Sr₂MgNSb in P4/mmm, tetragonal
functional: N12
remark: doubtful: the cell and its end members may not have kept one structure
energy of mixing from Sr3NSb and Mg3NSb in the Pm-3m structure: 20.11 meV/atom

HfZr₂SiO₈ in P4̄2m, tetragonal
functional: DFT (PBEsol)
mean electron effective mass: 2.01 m_e

Rb₃YCl₆ in R3̄, rhombohedral, on the lattice of Rb3LaCl6
functional: HISS
calculated band gap: 7.0 eV

BaCaBiBr in R3̄m, rhombohedral
functional: DFT (r2SCAN)
density: 4.858 g/cm³
mean distance to the nearest neighbour: 3.240 Å
lattice constant a: 5.304 Å
lattice constant c: 39.25 Å
mean distance from the Bi site to its 4 nearest neighbours: 3.224 Å

tetragonal silver gallium sulfide
functional: r2SCAN+D3(BJ)
static dielectric constant: 9
measured: static permittivity = 8.37 (chalcopyrite)

Ba₂SnF₆ in Immm, orthorhombic
functional: DFT (PBEsol)
lowest optical phonon at the zone centre (negative if imaginary): -112.7 cm⁻¹
mean electronic relative permittivity: 2.833
long-wavelength refractive index (mean over directions): 1.683

Zn₃Al in C2/m, monoclinic, -2% biaxial strain in the (010) plane
functional: DFT (r2SCAN)
lowest optical phonon at the zone centre (negative if imaginary): 85.58 cm⁻¹

Mg₅ZnSe₂Te₄ in P3m1, trigonal
functional: hybrid DFT (HSE06)
calculated band gap: 2.4 eV

Ir2SeSF2 in Pm
functional: rVV10
highest zone-centre vibration of the computed cell: 417.0 cm⁻¹
energy of mixing from IrSF and IrSeF in the R3m structure: 0.169 meV/atom

AtBr₃ in Cmc2₁, orthorhombic
functional: PET-MAD-S 1.6+D3(BJ) (machine-learned potential)
remark: doubtful: it relaxed to a cell whose proportions differ from the given one's by over 8%; without LO-TO splitting
highest zone-center phonon frequency: 193 cm-1

Mg2ZrTi in P4mm
functional: DFT (PBEsol)
phonon-limited resistivity at 300 K: 27 μΩ cm

osmium monoboride (OsB) in Immm, orthorhombic
functional: DFT (r2SCAN)
density of states within about 0.2 eV of the Fermi level: 0.207 states/eV per atom
mean Fermi velocity: 8.462 10⁵ m/s
Drude plasma energy (mean over directions): 6.223 eV
resistivity times mean free path, ρλ (mean over directions): 11.15 10⁻¹⁶ Ω m²